Simulation summary

Formula; Case; Method; Remark; Result
TiN(001)/a-HfO₂/TiN(001) stack with 5.2 extra O atoms per nm²; "O atom (bonded to 1 Ti at 1.87 Å and 2 Hf at 2.18 to 2.20 Å; 2.8 Å from the defect's centre; 2.1 Å into the amorphous HfO2 from the electrode's outer plane) at Cl on N's site (in the electrode's outer plane) in a stack"; PBEsol ΔSCF on r2SCAN geometries; "atoms' shifts narrowly missed their lab check; one small model of the interface; the stack has a lower, rebuilt form; includes a wider rearrangement of the stack; atoms move off their sites; the shift's zero is unsure by a few tenths of an eV"; "ΔE_B(O 1s) relative to the mean E_B 3 to 5.5 Å from the metal in amorphous HfO₂ without the defect 0.13 eV; initial-state contribution to the O 1s core-level shift relative to the average line 3 to 5.5 Å from the metal in defect-free amorphous HfO₂ 0.67 eV; final-state binding-energy shift ΔE_final of O 1s w.r.t. the site average in pristine a-HfO₂ at a distance of 3 to 5.5 Å from the metal -0.54 eV"
CH₃-capped (101) facet of SiO₂ in the α-cristobalite phase with 4.9 Si–CH₃ bonds per nm²; "O atom (in C5H8O2; bonded to C, and to Si of the surface; accepting an H bond from O) of reacted acetylacetone (enol) (turned into C6H11O2 (with CH3 from the slab, on Si)), coverage 0.61 × 10¹⁴ cm⁻²"; r2SCAN ΔSCF on r2SCAN+rVV10 geometries; "not checked against measurements; other products may be lower"; "shift in oxygen 1s binding energy from that of oxygen bonded to carbon in acetylacetone vapor -0.42 eV; initial-state part of the O 1s shift (relative to O bonded to C in gaseous Hacac) 0.34 eV; final-state (screening) part of the O 1s shift (relative to O bonded to C in gaseous Hacac) -0.76 eV"